Simulation summary

At the r2SCAN+rVV10 level, C$_{14}$H$_8$O$_3$ in P2$_1$2$_1$2 shows a calculated band-gap energy of 3.19 eV.